Simulation summary

TaWN2 (space group Imm2, no. 44) by r2SCAN meta-GGA => volume 10.5 Å^3/atom
In2Al2P3As (space group Pmm2) by vdW-DF-cx => calculated maximum gap around the Fermi energy 1.378 eV, calculated ε(lowest unoccupied) − ε(highest occupied) 1.378 eV